{"formula": "trigonal TaNbCN", "sg": "P3m1", "xc": "PBEsol", "a [Å]": 2.978, "c lattice constant [Å]": 5.700, "mass density [g cm⁻³]": 11.38, "average distance from each atom to its closest neighbor [Å]": 2.227}
{"formula": "hexagonal Ta4VN5", "sg": "P-6m2", "case": "under biaxial strain of +0.8% in the (0001) plane", "xc": "r2SCAN", "a [Å]": 2.935, "c lattice constant [Å]": 14.15, "mass density [g cm⁻³]": 13.29, "average distance from each atom to its closest neighbor [Å]": 2.198, "shortest Ta–neighbor distance in the first coordination shell [Å]": 2.214, "longest Ta bond length in the first coordination shell [Å]": 2.232}
{"formula": "tetragonal pentaniobium trisilicide (Nb5Si3)", "sg": "I4/mcm", "case": "under biaxial strain of +3% in the (001) plane", "observed": "unstrained Nb5Si3 (α, Cr5B3 type, I4/mcm): density 7.11 g/cm³; unstrained Nb5Si3 (β, W5Si3 type, I4/mcm): a = 10, c = 5.07 Å", "xc": "PBEsol", "a [Å]": 6.742, "c lattice constant [Å]": 11.55, "mass density [g cm⁻³]": 6.942, "average distance from each atom to its closest neighbor [Å]": 2.595, "shortest Nb–neighbor distance in the first coordination shell [Å]": 2.602, "longest Nb bond length in the first coordination shell [Å]": 3.234}
{"formula": "trigonal Ge5Si2C", "sg": "P3m1", "xc": "PBEsol", "a [Å]": 3.759, "c lattice constant [Å]": 12.49, "mass density [g cm⁻³]": 4.687, "average distance from each atom to its closest neighbor [Å]": 2.255}